Simulation summary

PBE predicts that nitratine (NaNO3) (R-3c) (-1.5% biaxial strain in the (11-20) plane) has an energy relative to the unstrained structure of 1.365 meV per atom and a mean in-plane stress σ∥ (positive = tensile) of -0.780 GPa.